Relaxed structures from a DFT study of Ni at the coincidence interface of Rh(111) with bcc Ta(110)

They can include metastable forms and reference structures, such as a clean host or a free molecule. Learned potentials proposed many of the starting structures, and made any amorphous part.

A periodic cell (NiRh83Ta40), relaxed in r2SCAN with the first 22 atoms held:
124
Lattice="-4.0309 6.9817 0 -6.7181 -6.9817 0 -1.6862 0.5122 24.852" pbc="T T T"
Ta -6.962 -2.056 20.617
Ta -7.423 0.761 20.642
Ta -2.049 0.761 20.642
Ta -5.618 4.926 20.617
Ta -9.33 -3.496 20.652
Ta -9.821 -0.754 20.651
Ta -4.446 -0.754 20.651
Ta -10.343 2.073 20.652
Ta -4.969 2.073 20.652
Ta -7.986 3.486 20.652
Rh -5.959 -2.443 22.842
Rh -4.616 4.539 22.842
Rh -7.479 -4.71 22.873
Rh -8.701 -2.368 22.888
Rh -7.414 -0.171 22.936
Rh -8.74 2.199 22.877
Rh -3.366 2.199 22.877
Rh -6.136 2.272 22.873
Rh -7.358 4.614 22.888
Rh -6.07 6.811 22.936
Rh -10.134 -0.016 22.974
Rh -4.759 -0.016 22.974
Rh -7.069 -6.033 0.297
Rh -8.382 -3.704 0.297
Rh -5.707 -3.679 0.272
Rh -9.745 -1.374 0.301
Rh -4.371 -1.373 0.302
Rh -7.089 -1.344 0.314
Rh -1.715 -1.344 0.313
Rh -5.726 0.949 0.297
Rh -8.427 0.998 0.315
Rh -3.053 0.998 0.315
Rh -7.039 3.277 0.296
Rh -4.363 3.302 0.27
Rh -7.06 -4.451 2.482
Rh -8.41 -2.128 2.489
Rh -5.724 -2.125 2.489
Rh -3.036 -2.128 2.488
Rh -9.758 0.202 2.487
Rh -7.072 0.207 2.49
Rh -4.385 0.202 2.488
Rh -1.699 0.207 2.488
Rh -8.406 2.541 2.485
Rh -5.716 2.531 2.48
Rh -3.034 2.541 2.485
Rh -4.382 4.857 2.488
Rh -5.724 -5.215 4.671
Rh -7.069 -2.892 4.68
Rh -4.38 -2.891 4.684
Rh -8.411 -0.563 4.677
Rh -5.724 -0.561 4.685
Rh -3.038 -0.562 4.677
Rh -7.067 1.767 4.678
Rh -4.382 1.767 4.678
Rh -1.693 1.767 4.674
Rh -5.727 4.089 4.681
Rh -3.039 4.09 4.682
Rh -4.382 6.419 4.678
Rh -7.07 -5.979 6.859
Rh -8.421 -3.655 6.872
Rh -5.729 -3.667 6.871
Rh -9.753 -1.327 6.867
Rh -7.063 -1.334 6.87
Rh -4.378 -1.327 6.874
Rh -8.411 0.999 6.869
Rh -5.727 1.004 6.875
Rh -3.041 1.002 6.869
Rh -7.076 3.326 6.878
Rh -4.389 3.321 6.875
Rh -5.722 5.648 6.865
Rh -5.712 -2.127 9.047
Rh -9.766 0.249 9.043
Rh -1.679 0.224 9.027
Rh -7.101 -4.407 9.056
Rh -8.411 -2.076 9.053
Rh -3.033 -2.074 9.061
Rh -7.05 0.213 9.053
Rh -4.389 0.255 9.065
Rh -8.429 2.55 9.085
Rh -5.756 2.583 9.073
Rh -3.064 2.564 9.08
Rh -4.37 4.876 9.056
Ni -4.348 6.416 11.067
Rh -5.682 -0.61 11.225
Rh -9.707 -2.856 11.316
Rh -4.301 -2.898 11.324
Rh -7.09 -2.829 11.345
Rh -8.442 -0.458 11.291
Rh -3.008 -0.459 11.275
Rh -7.132 1.735 11.311
Rh -1.761 1.744 11.284
Rh -9.882 1.798 11.367
Rh -4.486 1.843 11.387
Rh -5.699 4.232 11.387
Ta -11.34 -0.044 13.436
Ta -7.775 -4.273 13.538
Ta -8.367 -1.516 13.549
Ta -5.463 -2.786 13.551
Ta -3.004 -1.488 13.562
Ta -5.995 0.043 13.559
Ta -8.858 1.326 13.577
Ta -3.463 1.318 13.585
Ta -6.483 2.774 13.556
Ta -4.099 4.135 13.57
Ta -6.337 -4.923 15.936
Ta -9.312 -3.531 15.908
Ta -6.9 -2.132 15.922
Ta -9.864 -0.735 15.885
Ta -4.484 -0.724 15.917
Ta -7.433 0.668 15.929
Ta -2.024 0.65 15.899
Ta -7.988 3.47 15.922
Ta -5.555 4.839 15.926
Ta -4.998 2.059 15.95
Ta -7.818 -4.212 18.273
Ta -5.434 -2.8 18.26
Ta -8.385 -1.412 18.264
Ta -3.006 -1.409 18.27
Ta -11.319 -0.021 18.277
Ta -5.947 -0.011 18.288
Ta -8.907 1.388 18.275
Ta -3.523 1.387 18.276
Ta -6.479 2.774 18.285
Ta -4.086 4.172 18.257

A periodic cell (NiRh83Ta40, net moment 2 μB), relaxed in r2SCAN with the first 22 atoms held:
124
Lattice="-4.0309 6.9817 0 -6.7181 -6.9817 0 -1.6862 0.5122 24.852" pbc="T T T"
Ta -6.962 -2.056 20.617
Ta -7.423 0.761 20.642
Ta -2.049 0.761 20.642
Ta -5.618 4.926 20.617
Ta -9.33 -3.496 20.652
Ta -9.821 -0.754 20.651
Ta -4.446 -0.754 20.651
Ta -10.343 2.073 20.652
Ta -4.969 2.073 20.652
Ta -7.986 3.486 20.652
Rh -5.959 -2.443 22.842
Rh -4.616 4.539 22.842
Rh -7.479 -4.71 22.873
Rh -8.701 -2.368 22.888
Rh -7.414 -0.171 22.936
Rh -8.74 2.199 22.877
Rh -3.366 2.199 22.877
Rh -6.136 2.272 22.873
Rh -7.358 4.614 22.888
Rh -6.07 6.811 22.936
Rh -10.134 -0.016 22.974
Rh -4.759 -0.016 22.974
Rh -7.068 -6.049 0.295
Rh -8.382 -3.721 0.296
Rh -5.705 -3.694 0.272
Rh -9.744 -1.391 0.299
Rh -7.088 -1.359 0.313
Rh -4.369 -1.389 0.301
Rh -1.713 -1.359 0.314
Rh -5.724 0.933 0.298
Rh -8.425 0.982 0.317
Rh -3.052 0.981 0.318
Rh -7.038 3.261 0.297
Rh -4.362 3.287 0.271
Rh -7.058 -4.478 2.481
Rh -8.409 -2.155 2.486
Rh -5.723 -2.152 2.486
Rh -3.034 -2.154 2.487
Rh -9.757 0.175 2.485
Rh -7.074 0.179 2.493
Rh -4.379 0.177 2.497
Rh -1.695 0.181 2.487
Rh -8.406 2.515 2.485
Rh -5.714 2.503 2.481
Rh -3.031 2.515 2.483
Rh -4.38 4.83 2.489
Rh -5.722 -5.252 4.674
Rh -7.068 -2.929 4.679
Rh -4.378 -2.928 4.681
Rh -8.41 -0.6 4.678
Rh -5.723 -0.6 4.677
Rh -3.032 -0.599 4.68
Rh -7.064 1.731 4.676
Rh -4.378 1.733 4.675
Rh -1.69 1.731 4.676
Rh -5.722 4.054 4.679
Rh -3.036 4.054 4.682
Rh -4.379 6.381 4.678
Rh -7.069 -6.029 6.868
Rh -8.422 -3.701 6.875
Rh -5.726 -3.712 6.869
Rh -9.759 -1.377 6.876
Rh -7.064 -1.379 6.865
Rh -4.374 -1.368 6.867
Rh -8.408 0.951 6.867
Rh -5.72 0.958 6.867
Rh -3.035 0.955 6.868
Rh -7.07 3.281 6.872
Rh -4.383 3.285 6.882
Rh -5.711 5.598 6.874
Rh -5.703 -2.181 9.035
Rh -1.663 0.144 9.031
Rh -9.77 0.175 9.045
Rh -7.044 0.164 9.036
Ni -4.358 4.792 9.023
Rh -7.095 -4.46 9.056
Rh -8.418 -2.13 9.056
Rh -3.026 -2.139 9.053
Rh -4.387 0.196 9.05
Rh -8.427 2.489 9.081
Rh -5.739 2.543 9.052
Rh -3.057 2.511 9.08
Rh -5.682 -0.672 11.229
Rh -3.022 -0.527 11.25
Rh -4.341 6.27 11.198
Rh -4.295 -2.97 11.335
Rh -7.063 -2.893 11.321
Rh -8.407 -0.528 11.254
Rh -9.856 1.741 11.348
Rh -7.111 1.671 11.312
Rh -1.729 1.673 11.307
Rh -4.477 1.751 11.349
Rh -2.952 4.018 11.325
Rh -5.711 4.086 11.3
Ta -7.814 -4.154 13.538
Ta -11.34 0.087 13.52
Ta -5.969 0.09 13.548
Ta -6.467 2.835 13.536
Ta -4.107 4.244 13.54
Ta -5.452 -2.737 13.55
Ta -8.366 -1.428 13.556
Ta -2.99 -1.428 13.552
Ta -8.831 1.391 13.574
Ta -3.458 1.385 13.575
Ta -6.334 -4.869 15.934
Ta -9.319 -3.466 15.915
Ta -6.894 -2.082 15.92
Ta -9.851 -0.675 15.905
Ta -4.473 -0.676 15.911
Ta -7.415 0.718 15.926
Ta -2.038 0.718 15.922
Ta -4.99 2.114 15.935
Ta -7.975 3.517 15.918
Ta -5.548 4.902 15.913
Ta -7.817 -4.183 18.277
Ta -5.429 -2.779 18.258
Ta -8.379 -1.384 18.268
Ta -3.003 -1.383 18.268
Ta -11.317 0.011 18.282
Ta -5.942 0.011 18.285
Ta -8.899 1.416 18.277
Ta -3.524 1.416 18.276
Ta -6.473 2.799 18.278
Ta -4.086 4.203 18.255

A periodic cell (NiRh83Ta40), relaxed in r2SCAN with the first 22 atoms held:
124
Lattice="-4.0309 6.9817 0 -6.7181 -6.9817 0 -1.6862 0.5122 24.852" pbc="T T T"
Ta -6.962 -2.056 20.617
Ta -7.423 0.761 20.642
Ta -2.049 0.761 20.642
Ta -5.618 4.926 20.617
Ta -9.33 -3.496 20.652
Ta -9.821 -0.754 20.651
Ta -4.446 -0.754 20.651
Ta -10.343 2.073 20.652
Ta -4.969 2.073 20.652
Ta -7.986 3.486 20.652
Rh -5.959 -2.443 22.842
Rh -4.616 4.539 22.842
Rh -7.479 -4.71 22.873
Rh -8.701 -2.368 22.888
Rh -7.414 -0.171 22.936
Rh -8.74 2.199 22.877
Rh -3.366 2.199 22.877
Rh -6.136 2.272 22.873
Rh -7.358 4.614 22.888
Rh -6.07 6.811 22.936
Rh -10.134 -0.016 22.974
Rh -4.759 -0.016 22.974
Rh -7.073 -6.058 0.296
Rh -8.386 -3.731 0.297
Rh -5.71 -3.704 0.272
Rh -9.748 -1.401 0.299
Rh -7.092 -1.37 0.314
Rh -4.374 -1.401 0.299
Rh -1.718 -1.369 0.314
Rh -5.729 0.924 0.296
Rh -8.431 0.972 0.318
Rh -3.056 0.972 0.318
Rh -7.043 3.251 0.297
Rh -4.366 3.277 0.271
Rh -7.067 -4.495 2.483
Rh -8.416 -2.171 2.489
Rh -5.731 -2.169 2.487
Rh -3.042 -2.171 2.488
Rh -9.764 0.157 2.487
Rh -7.078 0.164 2.489
Rh -4.39 0.158 2.487
Rh -1.704 0.163 2.488
Rh -8.413 2.497 2.486
Rh -5.722 2.486 2.483
Rh -3.039 2.497 2.487
Rh -4.387 4.812 2.487
Rh -5.731 -5.274 4.674
Rh -7.077 -2.952 4.68
Rh -4.388 -2.951 4.681
Rh -8.419 -0.623 4.681
Rh -5.732 -0.622 4.677
Rh -3.044 -0.622 4.68
Rh -7.075 1.707 4.677
Rh -4.389 1.707 4.679
Rh -1.7 1.706 4.681
Rh -5.733 4.031 4.68
Rh -3.046 4.028 4.683
Rh -4.39 6.359 4.676
Rh -7.079 -6.058 6.867
Rh -8.43 -3.731 6.875
Rh -5.736 -3.742 6.87
Rh -9.762 -1.401 6.867
Rh -7.071 -1.408 6.866
Rh -4.387 -1.402 6.871
Rh -8.422 0.924 6.869
Rh -5.739 0.925 6.871
Rh -3.048 0.922 6.871
Rh -7.087 3.25 6.877
Rh -4.396 3.24 6.874
Rh -5.729 5.573 6.872
Rh -7.107 -4.499 9.05
Rh -5.712 -2.215 9.037
Rh -7.075 0.128 9.047
Rh -4.368 4.767 9.038
Rh -8.418 -2.171 9.052
Rh -3.046 -2.168 9.067
Rh -1.686 0.126 9.05
Rh -9.777 0.152 9.062
Rh -4.419 0.156 9.061
Rh -8.442 2.455 9.095
Rh -5.766 2.485 9.063
Rh -3.067 2.454 9.087
Ni -8.445 -0.592 11.119
Rh -4.311 -3.016 11.347
Rh -7.08 -2.923 11.298
Rh -5.761 -0.711 11.259
Rh -3.068 -0.556 11.254
Rh -1.744 1.642 11.327
Rh -9.871 1.695 11.339
Rh -2.959 3.995 11.326
Rh -5.735 4.058 11.318
Rh -4.339 6.266 11.269
Rh -7.16 1.577 11.357
Rh -4.511 1.706 11.362
Ta -7.817 -4.077 13.535
Ta -8.335 -1.341 13.464
Ta -6.432 2.857 13.549
Ta -4.076 4.29 13.546
Ta -5.437 -2.692 13.554
Ta -2.954 -1.403 13.564
Ta -11.314 0.144 13.554
Ta -5.923 0.127 13.569
Ta -3.432 1.422 13.578
Ta -8.816 1.453 13.569
Ta -6.32 -4.829 15.924
Ta -9.304 -3.431 15.919
Ta -6.896 -2.037 15.896
Ta -4.451 -0.652 15.921
Ta -9.816 -0.642 15.887
Ta -7.4 0.759 15.928
Ta -2.023 0.752 15.93
Ta -4.967 2.14 15.942
Ta -7.955 3.549 15.928
Ta -5.525 4.934 15.921
Ta -7.809 -4.163 18.274
Ta -5.426 -2.763 18.254
Ta -8.37 -1.363 18.263
Ta -2.993 -1.371 18.273
Ta -11.305 0.029 18.278
Ta -5.936 0.025 18.285
Ta -8.892 1.435 18.274
Ta -3.514 1.428 18.281
Ta -6.463 2.814 18.283
Ta -4.074 4.219 18.255

A periodic cell (NiRh83Ta40, net moment 1.7 μB), relaxed in r2SCAN with the first 22 atoms held:
124
Lattice="-4.0309 6.9817 0 -6.7181 -6.9817 0 -1.6862 0.5122 24.852" pbc="T T T"
Ta -6.962 -2.056 20.617
Ta -7.423 0.761 20.642
Ta -2.049 0.761 20.642
Ta -5.618 4.926 20.617
Ta -9.33 -3.496 20.652
Ta -9.821 -0.754 20.651
Ta -4.446 -0.754 20.651
Ta -10.343 2.073 20.652
Ta -4.969 2.073 20.652
Ta -7.986 3.486 20.652
Rh -5.959 -2.443 22.842
Rh -4.616 4.539 22.842
Rh -7.479 -4.71 22.873
Rh -8.701 -2.368 22.888
Rh -7.414 -0.171 22.936
Rh -8.74 2.199 22.877
Rh -3.366 2.199 22.877
Rh -6.136 2.272 22.873
Rh -7.358 4.614 22.888
Rh -6.07 6.811 22.936
Rh -10.134 -0.016 22.974
Rh -4.759 -0.016 22.974
Rh -7.063 -6.045 0.297
Rh -8.376 -3.717 0.3
Rh -5.701 -3.692 0.272
Rh -9.739 -1.388 0.3
Rh -7.083 -1.356 0.314
Rh -4.365 -1.388 0.299
Rh -1.708 -1.356 0.314
Rh -5.719 0.936 0.296
Rh -8.42 0.985 0.316
Rh -3.046 0.985 0.317
Rh -7.032 3.265 0.296
Rh -4.357 3.29 0.272
Rh -7.046 -4.471 2.491
Rh -8.4 -2.15 2.488
Rh -5.714 -2.146 2.486
Rh -3.026 -2.149 2.488
Rh -9.747 0.181 2.486
Rh -7.062 0.186 2.49
Rh -4.373 0.18 2.485
Rh -1.687 0.186 2.487
Rh -8.396 2.519 2.484
Rh -5.706 2.509 2.481
Rh -3.025 2.517 2.49
Rh -4.371 4.836 2.488
Rh -5.706 -5.246 4.677
Rh -7.054 -2.919 4.681
Rh -4.366 -2.921 4.681
Rh -8.395 -0.591 4.678
Rh -5.711 -0.591 4.678
Rh -3.023 -0.591 4.677
Rh -7.052 1.736 4.676
Rh -4.367 1.737 4.675
Rh -1.677 1.737 4.674
Rh -5.711 4.06 4.679
Rh -3.022 4.062 4.682
Rh -4.366 6.39 4.679
Rh -7.048 -6.013 6.866
Rh -8.4 -3.691 6.874
Rh -5.712 -3.702 6.87
Rh -9.73 -1.362 6.869
Rh -7.045 -1.358 6.877
Rh -4.362 -1.364 6.868
Rh -8.383 0.957 6.88
Rh -5.714 0.96 6.874
Rh -3.019 0.964 6.865
Rh -7.059 3.285 6.875
Rh -4.367 3.277 6.871
Rh -5.701 5.612 6.867
Rh -5.689 -2.161 9.033
Ni -7.021 0.176 9.016
Rh -4.376 0.209 9.046
Rh -1.647 0.171 9.039
Rh -4.346 4.809 9.038
Rh -7.076 -4.443 9.052
Rh -8.377 -2.092 9.055
Rh -3.016 -2.119 9.058
Rh -9.738 0.2 9.051
Rh -8.408 2.504 9.074
Rh -5.744 2.514 9.051
Rh -3.033 2.512 9.078
Rh -5.671 -0.638 11.185
Rh -8.342 -0.502 11.237
Rh -4.302 6.322 11.235
Rh -9.656 -2.946 11.33
Rh -7.049 -2.869 11.323
Rh -4.28 -2.946 11.333
Rh -3.002 -0.508 11.265
Rh -7.083 1.68 11.277
Rh -1.716 1.692 11.308
Rh -9.827 1.769 11.341
Rh -5.709 4.113 11.323
Rh -4.461 1.77 11.354
Ta -7.832 -4.161 13.544
Ta -5.468 -2.757 13.545
Ta -8.404 -1.439 13.539
Ta -11.369 0.073 13.548
Ta -5.999 0.06 13.526
Ta -6.49 2.802 13.531
Ta -4.13 4.219 13.545
Ta -3.01 -1.452 13.554
Ta -8.855 1.373 13.574
Ta -3.476 1.367 13.58
Ta -6.348 -4.881 15.937
Ta -9.336 -3.477 15.917
Ta -6.91 -2.095 15.913
Ta -9.865 -0.689 15.911
Ta -4.493 -0.691 15.905
Ta -7.427 0.703 15.918
Ta -2.055 0.705 15.928
Ta -5.005 2.1 15.934
Ta -7.989 3.502 15.913
Ta -5.564 4.887 15.918
Ta -7.825 -4.188 18.278
Ta -5.437 -2.786 18.255
Ta -8.385 -1.39 18.268
Ta -3.012 -1.391 18.268
Ta -11.324 0.005 18.285
Ta -5.95 0.003 18.281
Ta -8.905 1.41 18.276
Ta -3.533 1.409 18.277
Ta -6.48 2.792 18.276
Ta -4.093 4.197 18.257

A periodic cell (NiRh83Ta40, net moment 1.9 μB), relaxed in r2SCAN with the first 22 atoms held:
124
Lattice="-4.0309 6.9817 0 -6.7181 -6.9817 0 -1.6862 0.5122 24.852" pbc="T T T"
Ta -6.962 -2.056 20.617
Ta -7.423 0.761 20.642
Ta -2.049 0.761 20.642
Ta -5.618 4.926 20.617
Ta -9.33 -3.496 20.652
Ta -9.821 -0.754 20.651
Ta -4.446 -0.754 20.651
Ta -10.343 2.073 20.652
Ta -4.969 2.073 20.652
Ta -7.986 3.486 20.652
Rh -5.959 -2.443 22.842
Rh -4.616 4.539 22.842
Rh -7.479 -4.71 22.873
Rh -8.701 -2.368 22.888
Rh -7.414 -0.171 22.936
Rh -8.74 2.199 22.877
Rh -3.366 2.199 22.877
Rh -6.136 2.272 22.873
Rh -7.358 4.614 22.888
Rh -6.07 6.811 22.936
Rh -10.134 -0.016 22.974
Rh -4.759 -0.016 22.974
Rh -7.067 -6.044 0.297
Rh -8.381 -3.716 0.297
Rh -5.704 -3.69 0.27
Rh -9.743 -1.386 0.3
Rh -7.087 -1.355 0.313
Rh -4.368 -1.385 0.3
Rh -1.712 -1.354 0.315
Rh -5.723 0.937 0.296
Rh -8.424 0.986 0.315
Rh -3.05 0.985 0.319
Rh -7.036 3.266 0.297
Rh -4.361 3.291 0.271
Rh -7.056 -4.469 2.48
Rh -8.407 -2.146 2.49
Rh -5.722 -2.145 2.485
Rh -3.032 -2.146 2.487
Rh -9.754 0.183 2.485
Rh -7.07 0.189 2.486
Rh -4.383 0.181 2.49
Rh -1.692 0.19 2.497
Rh -8.404 2.522 2.484
Rh -5.712 2.513 2.481
Rh -3.03 2.521 2.485
Rh -4.378 4.839 2.487
Rh -5.719 -5.241 4.673
Rh -7.065 -2.917 4.679
Rh -4.377 -2.917 4.681
Rh -8.406 -0.59 4.678
Rh -5.721 -0.588 4.677
Rh -3.032 -0.588 4.677
Rh -7.062 1.74 4.675
Rh -4.375 1.742 4.674
Rh -1.687 1.744 4.678
Rh -5.72 4.065 4.68
Rh -3.032 4.065 4.681
Rh -4.374 6.394 4.678
Rh -7.064 -6.011 6.866
Rh -8.415 -3.676 6.884
Rh -5.726 -3.697 6.871
Rh -9.737 -1.366 6.877
Rh -7.066 -1.37 6.872
Rh -4.374 -1.358 6.865
Rh -8.407 0.964 6.869
Rh -5.72 0.968 6.867
Rh -3.029 0.967 6.868
Rh -7.07 3.294 6.873
Rh -4.376 3.285 6.869
Rh -5.711 5.62 6.865
Rh -5.711 -2.159 9.033
Ni -8.399 -2.114 9.041
Rh -9.751 0.199 9.046
Rh -7.052 0.156 9.035
Rh -1.663 0.18 9.035
Rh -4.343 4.813 9.034
Rh -7.096 -4.429 9.053
Rh -3.028 -2.114 9.053
Rh -4.383 0.214 9.051
Rh -8.425 2.511 9.082
Rh -5.748 2.532 9.056
Rh -3.04 2.529 9.077
Rh -5.681 -0.645 11.22
Rh -8.403 -0.507 11.25
Rh -4.335 6.339 11.213
Rh -9.669 -2.909 11.291
Rh -7.083 -2.85 11.31
Rh -4.301 -2.936 11.318
Rh -3.024 -0.492 11.262
Rh -7.116 1.699 11.305
Rh -1.741 1.712 11.303
Rh -5.727 4.119 11.325
Rh -9.855 1.788 11.362
Rh -4.479 1.785 11.37
Ta -7.811 -4.179 13.54
Ta -5.464 -2.759 13.538
Ta -8.371 -1.452 13.546
Ta -11.354 0.061 13.544
Ta -5.98 0.069 13.548
Ta -6.472 2.809 13.541
Ta -4.108 4.216 13.529
Ta -3.002 -1.452 13.552
Ta -8.841 1.366 13.576
Ta -3.464 1.365 13.584
Ta -6.339 -4.885 15.936
Ta -9.326 -3.484 15.911
Ta -6.901 -2.097 15.914
Ta -9.855 -0.696 15.905
Ta -4.482 -0.693 15.911
Ta -7.422 0.702 15.925
Ta -2.044 0.7 15.927
Ta -4.996 2.098 15.94
Ta -7.983 3.501 15.913
Ta -5.556 4.882 15.917
Ta -7.82 -4.19 18.277
Ta -5.433 -2.787 18.255
Ta -8.383 -1.392 18.267
Ta -3.007 -1.392 18.269
Ta -11.32 0.001 18.283
Ta -5.946 0.002 18.284
Ta -8.903 1.408 18.276
Ta -3.527 1.408 18.278
Ta -6.477 2.791 18.278
Ta -4.089 4.194 18.255

A periodic cell (NiRh83Ta40), relaxed in r2SCAN with the first 22 atoms held:
124
Lattice="-4.0309 6.9817 0 -6.7181 -6.9817 0 -1.6862 0.5122 24.852" pbc="T T T"
Ta -6.962 -2.056 20.617
Ta -7.423 0.761 20.642
Ta -2.049 0.761 20.642
Ta -5.618 4.926 20.617
Ta -9.33 -3.496 20.652
Ta -9.821 -0.754 20.651
Ta -4.446 -0.754 20.651
Ta -10.343 2.073 20.652
Ta -4.969 2.073 20.652
Ta -7.986 3.486 20.652
Rh -5.959 -2.443 22.842
Rh -4.616 4.539 22.842
Rh -7.479 -4.71 22.873
Rh -8.701 -2.368 22.888
Rh -7.414 -0.171 22.936
Rh -8.74 2.199 22.877
Rh -3.366 2.199 22.877
Rh -6.136 2.272 22.873
Rh -7.358 4.614 22.888
Rh -6.07 6.811 22.936
Rh -10.134 -0.016 22.974
Rh -4.759 -0.016 22.974
Rh -7.063 -6.048 0.296
Rh -8.377 -3.72 0.297
Rh -5.701 -3.694 0.272
Rh -9.74 -1.391 0.3
Rh -7.084 -1.359 0.314
Rh -4.365 -1.391 0.3
Rh -1.709 -1.359 0.314
Rh -5.72 0.933 0.296
Rh -8.421 0.982 0.318
Rh -3.046 0.982 0.318
Rh -7.033 3.262 0.298
Rh -4.357 3.287 0.272
Rh -7.05 -4.477 2.483
Rh -8.402 -2.154 2.489
Rh -5.716 -2.151 2.488
Rh -3.026 -2.154 2.49
Rh -9.749 0.175 2.487
Rh -7.063 0.181 2.489
Rh -4.374 0.175 2.488
Rh -1.689 0.181 2.49
Rh -8.398 2.515 2.487
Rh -5.706 2.505 2.484
Rh -3.023 2.514 2.486
Rh -4.373 4.83 2.489
Rh -5.711 -5.251 4.676
Rh -7.058 -2.927 4.68
Rh -4.37 -2.928 4.684
Rh -8.398 -0.598 4.679
Rh -5.712 -0.598 4.679
Rh -3.023 -0.6 4.681
Rh -7.053 1.732 4.678
Rh -4.367 1.73 4.676
Rh -1.679 1.731 4.679
Rh -5.712 4.054 4.687
Rh -3.025 4.054 4.683
Rh -4.368 6.384 4.677
Rh -7.052 -6.025 6.869
Rh -8.405 -3.702 6.876
Rh -5.715 -3.711 6.873
Rh -9.736 -1.372 6.871
Rh -7.049 -1.378 6.869
Rh -4.361 -1.371 6.871
Rh -8.395 0.955 6.87
Rh -5.709 0.957 6.869
Rh -3.018 0.954 6.872
Rh -7.062 3.283 6.876
Rh -4.366 3.269 6.874
Rh -5.703 5.608 6.871
Rh -5.687 -2.178 9.036
Rh -7.027 0.161 9.043
Rh -4.347 4.798 9.036
Rh -7.084 -4.459 9.064
Rh -8.396 -2.135 9.068
Rh -3.014 -2.124 9.065
Rh -9.745 0.194 9.057
Rh -4.368 0.191 9.061
Rh -1.648 0.176 9.059
Rh -8.415 2.5 9.087
Rh -5.739 2.527 9.055
Rh -3.033 2.487 9.096
Rh -5.659 -0.677 11.24
Rh -4.304 6.303 11.22
Rh -4.284 -2.951 11.338
Rh -7.06 -2.897 11.31
Rh -8.384 -0.518 11.271
Rh -2.982 -0.467 11.28
Rh -7.107 1.683 11.318
Rh -4.476 1.749 11.337
Ni -1.721 1.68 11.252
Rh -5.709 4.102 11.322
Rh -9.644 -3.001 11.354
Rh -9.883 1.751 11.368
Ta -7.831 -4.168 13.507
Ta -5.473 -2.757 13.549
Ta -11.376 0.077 13.523
Ta -6.485 2.824 13.548
Ta -8.386 -1.445 13.56
Ta -3.019 -1.436 13.554
Ta -5.985 0.079 13.551
Ta -8.851 1.373 13.581
Ta -3.468 1.388 13.555
Ta -4.127 4.235 13.551
Ta -6.352 -4.872 15.926
Ta -9.325 -3.474 15.905
Ta -6.903 -2.086 15.922
Ta -9.864 -0.682 15.909
Ta -4.487 -0.68 15.913
Ta -7.427 0.713 15.929
Ta -2.053 0.711 15.915
Ta -4.999 2.109 15.934
Ta -7.99 3.511 15.92
Ta -5.562 4.895 15.917
Ta -7.823 -4.186 18.274
Ta -5.435 -2.782 18.259
Ta -8.384 -1.387 18.269
Ta -3.009 -1.385 18.268
Ta -11.323 0.009 18.28
Ta -5.948 0.009 18.285
Ta -8.906 1.413 18.276
Ta -3.529 1.415 18.274
Ta -6.479 2.797 18.279
Ta -4.09 4.201 18.254
